First-principles data

- 4H-SiC, titanium atom occupying a silicon lattice site, polytype 4H, cubic (k) Si lattice site, charge state 0: r²SCAN displacement of Ti from the lattice site 0.05 Å